{"compound": "dissociation of adsorbed Ni(CH2CHCH2)2 into adsorbed Ni(CH2CHCH2)(CH2CCH2) and adsorbed H on Ni-terminated δ-Ni2Si(100), axes ordered b < a < c, at a CH2CHCH2 precoverage of 2.9 nm⁻²", "system": "in-plane cell area 1.05 nm²", "method": "optB88-vdW//rev-vdW-DF2", "remark": "the same calculation in rev-vdW-DF2 missed its lab check on clean surfaces' barriers; the layer rearranges into a higher form than its reference, and a lower one may exist", "activation energy from the adsorbed reactant [eV]": 1.39, "ETS relative to the gas-phase reactant [eV]": 0.47}
{"compound": "reaction MoH2Cp2* → MoH2(cyclo[CCHCHCHCH])(Cp)* + H* on Si-terminated tetragonal MoSi2(112) precovered with 4.8 CH3 per nm²", "system": "in-plane cell area 1.65 nm²", "method": "r2SCAN+rVV10//rev-vdW-DF2", "remark": "the same calculation in rev-vdW-DF2 missed its lab check on clean surfaces' barriers", "activation energy from the adsorbed reactant [eV]": 1.60, "ETS relative to the gas-phase reactant [eV]": 1.10}
{"compound": "reaction Co(Cp)* → Co(cyclo[CCHCHCHCH])* + H* on Co/Si-terminated CoSi2(110)", "method": "r2SCAN+rVV10//rev-vdW-DF2", "remark": "the same calculation in rev-vdW-DF2 missed its lab check", "activation energy from the adsorbed reactant [eV]": 1.04}
{"compound": "reaction Cu(P(CH3)3)(acac)* → Cu(CH3C(O)CHC(CH2)O)(P(CH3)3)* + H* on Al-terminated θ-CuAl2(001) precovered with 2.7 CH3CH(CH2)CH3 per nm²", "system": "1.83 nm² cell, acac: acetylacetonate", "method": "r2SCAN+rVV10//rev-vdW-DF2", "remark": "the same calculation in rev-vdW-DF2 missed its lab check on clean surfaces' barriers; the surface itself rearranges; a bond is so stretched that an adsorbate may be little more than its pieces; the layer rearranges into a higher form than its reference, and a lower one may exist; an adsorbed state may be short-lived; it may split as it lands; the search may have missed a lower arrangement of the layer", "activation energy from the adsorbed reactant [eV]": 1.85}
{"compound": "splitting of an adsorbed O2 molecule into 2 O adatoms on Cl-precovered Rh(211), Cl coverage 5.6 nm⁻²", "system": "in-plane cell area 1.07 nm²", "method": "rev-vdW-DF2", "remark": "this method missed its lab check on clean surfaces' barriers; an adsorbed state may be short-lived; the saddle is mainly another motion than the bond's breaking", "activation energy from the adsorbed reactant [eV]": 0.12}
{"compound": "elementary step Al(CH3)2Cl* → Al(CH3)Cl* + CH3* on NiAl(110) (Al/Ni termination) precovered with 2.4 acetylacetonate per nm²", "system": "1.64 nm² cell, acac: acetylacetonate", "method": "RPBE//rev-vdW-DF2", "remark": "the saddle has no imaginary mode on a rigid slab; the reactant is unbound in this method, so this means little", "activation energy from the adsorbed reactant [eV]": 0.69}
{"compound": "reaction Al(iPr-amd)Cl* → AlCl* + iPr-amd* on Al-terminated Ni2Al3(10-11)", "system": "iPr-amd: N,N'-diisopropylacetamidinate", "method": "rev-vdW-DF2", "remark": "this method missed its lab check", "activation energy from the adsorbed reactant [eV]": 1.16}
{"compound": "loss of one F atom from adsorbed MoF6 to the Mo(110) surface, leaving MoF5* and F*, at an aluminum precoverage of 14.3 atoms per nm²", "system": "in-plane cell area 1.12 nm²", "method": "RPBE//rev-vdW-DF2", "remark": "an adsorbed state may be short-lived; the saddle is mainly another motion than the bond's breaking", "activation energy from the adsorbed reactant [eV]": 0.24}
{"compound": "(CH3)3CNH2* decomposition to CH3C(CH2)(CH3)NH2* + H* over Ir(111) in the presence of coadsorbed ethylcyclopentadienyl (EtCp) at 1.9 nm⁻²", "system": "in-plane cell area 1.61 nm²", "method": "RPBE//rev-vdW-DF2", "activation energy from the adsorbed reactant [eV]": 1.28}
{"compound": "the reaction CH4* → CH3* + H* on Si-terminated PtSi(011) (axes b < a < c) precovered with 3.8 CH3 per nm²", "system": "1.58 nm² cell", "method": "r2SCAN+rVV10//rev-vdW-DF2", "remark": "the same calculation in rev-vdW-DF2 missed its lab check on clean surfaces' barriers", "activation energy from the adsorbed reactant [eV]": 1.34, "activation energy of the reverse reaction from the separately adsorbed products [eV]": 2.58, "ETS relative to the gas-phase reactant [eV]": 1.16, "difference in gas-referenced transition-state energy between the covered and clean surfaces (covered − clean) [eV]": 0.18}
{"compound": "loss of one H atom from adsorbed CH3OH to the Ru(0001) surface, leaving CH3O* and H*, at an oxygen precoverage of 11.8 atoms per nm²", "system": "in-plane cell area 1.02 nm²", "method": "optB88-vdW//rev-vdW-DF2", "remark": "the same calculation in rev-vdW-DF2 missed its lab check on clean surfaces' barriers", "activation energy from the adsorbed reactant [eV]": 1.35, "activation energy of the reverse reaction from the separately adsorbed products [eV]": 0.85, "ETS relative to the gas-phase reactant [eV]": 0.54, "difference in gas-referenced transition-state energy between the covered and clean surfaces (covered − clean) [eV]": 0.54}
{"compound": "CHC* → C2* + H*, Al/Cu-terminated η2-CuAl(001), axes b < c < a", "method": "r2SCAN+rVV10//rev-vdW-DF2", "remark": "the same calculation in rev-vdW-DF2 missed its lab check", "activation energy from the adsorbed reactant [eV]": 0.87}